Calculated properties

Compound & System & Theory & Remark & ¹⁷O QCC (C_Q) [MHz] \\
\hline
amorphous InGaZnO4 of low density (5.53 g/cm³) & O atom (bonded to 1 In and 2 Ga; 3.84 Å from the defect) at interstitial H (charge +1; as a hydroxyl; nearest metals Zn at 2.5 Å, Ga at 2.7 Å, In at 2.8 Å, Zn at 2.9 Å and Zn at 3.0 Å) & HSE06 on r2SCAN geometries & such values missed their lab check; a learned potential made the glass & 5.62 \\